First-principles data

Task: estimate the r2SCAN+U result for MgV4O8 (Pm).
Answer: formation energy -2.53 eV per atom